Simulation summary

[HSE06] Al2Ge4Sr3 (space group C2/m, monoclinic), Al-site Tl, sublattice concentration 1/6: computed ε(lowest unoccupied) − ε(highest occupied) = 0.000 eV
[HSE06] GaMgPd, (10-10) film, ≈8-Å-thick layer with the outermost Ga substituted by Y, indices in the ordered crystal's lattice basis: density of states N(E) averaged over approximately EF ± 0.2 eV = 0.408 states/eV per atom
[r2SCAN] In2PAs (space group Cm), C substituting for P (site 1 of 4), 1 in 8: substitution energy = 3.42 eV
[PET-MAD-S 1.6 (machine-learned potential)] AlGaN4Sc2 (space group P1, triclinic): cell volume per atom = 10.1 Å³/atom
[HSE06] BPt2Sr (space group P3212, trigonal), B-site C, sublattice concentration 1/9: substitution energy = 1.58 eV
[PBEsol] CuGdGe (space group P63/mmc, hexagonal), Ge-site Sn, sublattice concentration 1/8: density of states N(E) averaged over approximately EF ± 0.4 eV = 0.474 states/eV per atom, spin polarization P close to the Fermi level = -2.86 %, net spin magnetic moment per cell = 56.35 μB, highest spin magnetic moment among all atomic sites = 7.001 μB
[SG4] alpha-ditantalum carbide, C-site Ge, sublattice concentration 1/9: density of states N(E) averaged over approximately EF ± 0.4 eV = 0.355 states/eV per atom
[r2SCAN] GeHfIr (space group P63mc, hexagonal), neutral Hf on the Ge site, 36-atom host supercell: density of states N(E) averaged over approximately EF ± 0.4 eV = 0.481 states/eV per atom
[PBEsol] (100) Ag2MgSe4Ti surface (space group I-4, tetragonal), film thickness 8.9 Å: computed direct gap Eg,dir = 1.061 eV
[LDA] C2GaSnZr4 (space group P-6m2, hexagonal), neutral Zr on the Ga site, 32 atoms per supercell, pure elements as reference (remark: doubtful: it includes the strain energy of another functional's geometry): E_f = 1.61 eV
[rev-vdW-DF2] Mo4S3Se3Te2 (space group Cm, monoclinic), neutral Mo vacancy (site 1 of 4), 24 atoms per supercell, pure elements as reference (remark: doubtful: it relaxed to a cell whose proportions differ from the given one's by over 8%): E_f = 5.26 eV
[SevenNet-0 (machine-learned potential)] AlInN5Y3 (space group Imm2, orthorhombic): cell volume per atom = 13.4 Å³/atom
[r²SCAN+SOC] CrIrTi2 (space group Fm-3m, cubic), Cr-site vanadium, 25% V-doped: density of states N(E) averaged over approximately EF ± 0.4 eV = 0.651 states/eV per atom, net spin magnetic moment per cell = 4.47 μB, highest spin magnetic moment among all atomic sites = 1.931 μB, maximum on-site orbital magnetic moment (absolute value) = 0.026 μB
[PBEsol] As4Cu3NiSr2 (space group P-4m2, tetragonal), neutral As vacancy (site 2 of 3), 30-atom host supercell: density of states N(E) averaged over approximately EF ± 0.4 eV = 0.464 states/eV per atom
[r²SCAN+rVV10] (100) Hg5Mn2 surface (space group P4/mbm, tetragonal), film thickness 4.9 Å: vacuum work function = 4.19 eV
[PBEsol] IrCo4Pt (space group P-3m1): density of states N(E) averaged over approximately EF ± 0.2 eV = 1.083 states/eV per atom, spin polarization P close to the Fermi level = -35.34 %, highest spin magnetic moment among all atomic sites = 1.811 μB
[vdW-DF-C09] Li5NBr2 (space group Immm), neutral N-on-Br antisite, 40-atom cell, from the pure elements (remark: doubtful: it includes the strain energy of another functional's geometry): E_f = 5.70 eV
[PBEsol] AuTi, (100) film, t ≈ 14 Å, outermost Au atoms replaced with Pt (remark: doubtful): magnetic moment per atom = 0.08 Bohr magnetons per atom
[MACE-MPA-0+D3(BJ) (machine-learned potential)] C4NbTa6V (space group P3m1, trigonal), neutral interstitial vanadium, 48 atoms per supercell, pure elements as reference: E_f = 3.30 eV
[HISS] AgGdMg (space group P31m, trigonal), Gd-site Y, sublattice concentration 1/9 (remark: not the ground state): density of states N(E) averaged over approximately EF ± 0.4 eV = 0.576 states/eV per atom, spin polarization P close to the Fermi level = 3.60 %, net spin magnetic moment per cell = 65.22 μB, highest spin magnetic moment among all atomic sites = 7.404 μB
[PBEsol] BGa2N3 (space group Imm2, orthorhombic), neutral N vacancy (next to 1 B), 30-atom host supercell (remark: doubtful: two programs disagree under PBEsol): net spin magnetic moment per cell = 0.999 μB
[PBEsol] Co3Ni2O8 (space group C2/m, monoclinic) (remark: without LO-TO splitting): maximum zone-center phonon frequency (no LO-TO splitting) = 682 1/cm
[r2SCAN] TiIrPt (space group P63/mmc): enthalpy of formation = -0.84 eV per atom
[PBEsol] B3N2P (space group C222, orthorhombic), N-site S (site 3 of 3), sublattice concentration 1/8: computed largest energy gap near the Fermi level = 0.877 eV, computed ε(lowest unoccupied) − ε(highest occupied) = 0.000 eV